With r2SCAN+rVV10, we obtain for an N atom (in a molecule with no bond to the surface; bonded to 2 C and Hf; accepting an H bond from O; one of 4 alike) of intact adsorbed Hf(NEt2)4 on α-cristobalite SiO$_{2}$(101) with 4.9 Q³ silanols/nm² (adsorbed at an areal density of 0.61/nm²) (remark: at best metastable, as a reacted form is lower) a smallest bonded N–C distance of 1.46 angstrom, a largest bonded N–C distance of 1.47 angstrom, a bonded N–Hf distance of 2.05 angstrom, an accepted H-bond length (H···acceptor, O donor) of 2.39 angstrom and a height z (z = 0 at the top heavy atom of the adsorbate-free surface) of 2.7 angstrom.